{"compound": "AlCuSe4Zn2", "space_group": "No. 8", "method": "HSE06", "theoretical band-gap energy [eV]": 1.72}
{"compound": "Ag3F12Mg4", "space_group": "No. 204", "method": "r2SCAN", "theoretical band-gap energy [eV]": 0.00}
{"compound": "AlO6TaTi", "space_group": "No. 7", "method": "r2SCAN", "theoretical band-gap energy [eV]": 2.49}
{"compound": "La11O36V12", "space_group": "No. 1", "method": "r2SCAN+U", "theoretical band-gap energy [eV]": 0.46}
{"compound": "PdS2Th", "space_group": "No. 156", "method": "HSE06", "theoretical band-gap energy [eV]": 1.82}
{"compound": "Cl3K2Na", "space_group": "No. 164", "method": "HSE06", "theoretical band-gap energy [eV]": 6.43}
{"compound": "AsCl5Rb2", "space_group": "No. 107", "method": "HSE06", "theoretical band-gap energy [eV]": 4.10}
{"compound": "lithium calcium orthosilicate", "space_group": "No. 121", "method": "HSE06", "theoretical band-gap energy [eV]": 7.30}